compound  system  functional  remark  net Ni growth per cycle (300 °C) [atoms/nm²]  net Ni growth per cycle (400 °C) [atoms/nm²]
thermally activated ALD of Ni on nickel (111) with a NiCl2 half-cycle followed by the AlH3(N(CH3)3) half-cycle  doses: 10 Pa for 2 s then 100 Pa for 10 s, with 5 s purges  a mean-field microkinetic model on optB88-vdW//rev-vdW-DF2 (worse than guessing on published processes)  this model missed its lab check; growth may be false or begin too cold, as the functionals may put it too far downhill; some by-products' volatility is assumed; unlimited, CVD-like growth from an endless supply of gas, off the film's composition, with solid C favoured; the co-reactant alone keeps depositing its own metal  39  39